Computed values

Cr3Pb2As2O2 (I-4m2), -1% (001) biaxial strain by PBEsol → net spin moment 0.38 μB per atom
Ir3PtNi2 (P3m1) by HSE06 → net spin moment 0.46 μB per atom
NbAu2Co (P4/mmm) by HSE06 (remark: doubtful: the cell isn't fully relaxed) → net spin moment 0.57 μB per atom
Pb4MnS2Te3 (I4mm) by r2SCAN → net spin moment 0.50 μB per atom